First-principles data

Compound, Symmetry, Method, net magnetic moment μ [μB per atom]
monoclinic niobium vanadium oxide NbV3O10, "P21, no. 4", r2SCAN+U, 0.00
triclinic Ba16GeO17, "P1, no. 1", r2SCAN+rVV10, 0.00
monoclinic silver scandium telluride AgScTe2, "C2/m, no. 12", HSE, 0.00
NaAgSb2, P212121, HSE, 0.00
hexagonal KCaAg10 intermetallic, "P6/mmm, no. 191", r²SCAN, 0.00
PbSnTe2, R3m, r²SCAN, 0.00
monoclinic Zr5O2N, "C2/c, no. 15", r²SCAN, 0.00
cubic cesium tin hydride Cs2SnH6, "Fm-3m, no. 225", r²SCAN, 0.00